Task: estimate the HISS+SOC result for ZrWAg (P4/nmm).
Answer: calculated bandgap energy 0.00 eV